PET-OMat-S (machine-learned potential) run on ordered In0.2Ga0.6Al0.2Sb (space group R3m) finished: energy of formation = -0.1 eV per atom